Q: What does r2SCAN give for an O atom (bonded to 3 Ga; 3.58 Å from the defect) at an O vacancy holding one H (charge -1; as H on metal; the missing O was bonded to 3 Ga; nearest metals Ga at 1.8 Å, Ga at 1.8 Å, Ga at 2.0 Å, Ga at 3.3 Å and Ga at 3.6 Å) in amorphous In-Ga mixed oxide with a molar In-to-Ga ratio of 1:5 (remark: such values missed their lab check; a learned potential made the glass; metals trap two of the electrons, and in HSE06 such forms are almost never as stable as charge +1)?
A: The ¹⁷O NMR quadrupolar coupling parameter C_Q is 6.97 MHz and the quadrupolar asymmetry is 0.43.

Task: estimate the r2SCAN result for an O atom (bonded to 3 Ga; 3.29 Å from the defect) at an O vacancy (charge +2; the missing O was bonded to 2 Ga and 1 Zn; nearest metals Ga at 1.9 Å, Ga at 2.1 Å, Zn at 2.5 Å, Ga at 3.4 Å and Ga at 3.5 Å) in amorphous Ga-Zn mixed oxide with a molar Ga-to-Zn ratio of 2:1 (remark: such values missed their lab check; a learned potential made the glass).
Answer: ¹⁷O NMR quadrupolar coupling parameter C_Q 5.03 MHz and quadrupolar asymmetry 0.41

Task: estimate the LAK on r2SCAN geometries result for an O atom (bonded to 4 In and 1 Zn; 3.61 Å from the defect) at interstitial H (charge -1; as a hydroxyl; nearest metals Ga at 2.3 Å, Zn at 2.4 Å, In at 2.7 Å, Zn at 2.8 Å and In at 2.9 Å) in amorphous mixed oxide of indium, gallium and zinc in the atomic proportions 5:1:3 (remark: such values missed their lab check; a learned potential made the glass; it may ionize in a larger cell; metals trap two of the electrons, and in HSE06 such forms are almost never as stable as charge +1; includes a lasting rearrangement of the glass).
Answer: ¹⁷O NMR quadrupolar coupling parameter C_Q -1.50 MHz

Q: What does LAK on r2SCAN geometries give for an O atom (bonded to 1 In, 1 Ga and 2 Zn; 2.91 Å from the defect) at an O vacancy holding one H (charge -1; as H on metal; the missing O was bonded to 1 In, 1 Ga and 2 Zn; nearest metals In at 1.7 Å, Zn at 2.1 Å, Zn at 2.2 Å, Ga at 2.6 Å and Ga at 3.5 Å) in amorphous mixed oxide of indium, gallium and zinc in the atomic proportions 1:1:2 (remark: such values missed their lab check; a learned potential made the glass; metals trap two of the electrons, and in HSE06 such forms are almost never as stable as charge +1)?
A: The ¹⁷O NMR quadrupolar coupling parameter C_Q is 4.01 MHz.